DFT results

With HSE06 hybrid DFT, we obtain for monoclinic In₂Ga₂NAs₃ [Cm, monoclinic] a formation energy of -0.22 eV atom⁻¹.

Calculations on TiAlB4 [P6/mmm] (1 + 1 superlattice) with rSCAN yield an atomic volume of 8.5 Å^3/atom.

Calculations on monoclinic Ni₂CuZn [C2/m, monoclinic] (using the Ir₂CuZn cell parameters) with PET-OMat-S (machine-learned potential) yield a lowest zone-center optical phonon frequency (negative if imaginary) of 100.7 cm^-1.

With DFT-LDA, we obtain for orthorhombic Zn₂Sn₂SSe₂Te [Pmm2, orthorhombic] (remark: doubtful: it includes the strain energy of another functional's geometry) a formation energy of -0.31 eV atom⁻¹.